## Ba2TiSnO6 (P4/mmm), -2.4% biaxial strain in the (100) plane, other dimensions held
DFT-HSE06 results
calculated bandgap energy: 3.39 eV

## antifluorite dilithium telluride, +2.25% axial strain along [001] at fixed cross-section
rSCAN results
calculated lowest direct band-gap energy E_dir: 3.585 eV

## GdPd6As4 (P-6m2)
PBE+U results
maximum local spin moment: 6.910 μ_B

## RbCsGe₂Br₆ (P4/mmm, #123)
vdW-DF-cx results
electron effective mass m*: 0.13 m0